DFT results

When cubic BiCu7O12 in Im-3 is calculated with r2SCAN+U, the bulk modulus is 201 GPa. When PbSiO4 in I-4 is calculated with r2SCAN, the density is 4.63 g/cm³, the energy above competing phases is 223 meV/atom and the cohesive energy is 4.91 eV/atom. We ran r2SCAN on tetragonal CaHg8 in I4/mmm and found that its net moment is 0.00 μB/atom. We ran r2SCAN on cubic Ti3Tc2Al in Fd-3m and found that its computed band gap is 0.00 eV. When Y3IrO in Cmcm is calculated with r2SCAN, the bulk modulus is 103 GPa. We ran r2SCAN+rVV10 on orthorhombic AgZnInTe3 in C2221 and found that its volume is 31.6 Å³/atom. When trigonal Cd2ZnTe2Se in P3m1 is calculated with G₀W₀@r2SCAN (with r2SCAN's spin-orbit coupling added), the computed least direct gap by G0W0 with spin-orbit coupling is 1.30 eV and the computed excess of the least direct gap over the band gap by G0W0 with spin-orbit coupling is 0.00 eV. We ran AFQMC on cohesion (with the RPA's size correction) on rhombohedral RbK2Au3Sb2 in R-3m and found that its cohesive energy by AFQMC is 2.82 eV per atom and its share of the cohesive energy that comes from correlation is 57 %. When Ca2ScTaO6 in P21/c is calculated with r2SCAN, the volume is 12.2 Å³/atom. We ran HSE06 on BaO in P63/mmc and found that its computed least direct gap is 3.49 eV. When BaO (NaCl type, Fm-3m) is measured, the smallest direct gap is 3.98 eV (single crystal, 2 K, direct gap at X point). When a (102)-oriented surface of tetragonal AgMg2GaS4 in I-42m is calculated with r2SCAN, the ionization energy is 5.87 eV. We ran G₀W₀@HSE06 on CuTi2O5 in C2/c and found that its least direct gap within one spin by G0W0 from HSE06 is 3.98 eV, its splitting of the conduction edge between the spins by G0W0 from HSE06 is 0.00 eV, its band gap by G0W0 from HSE06 is 3.93 eV and its splitting of the valence edge between the spins by G0W0 from HSE06 is 0.00 eV.